* orthorhombic PdIBr [Pmn2₁, No. 31]: a calculation of effective masses (r2SCAN on HSE06+D3's structure, without spin-orbit coupling) greater of the two carriers' density-of-states masses in r2SCAN 7.26 mₑ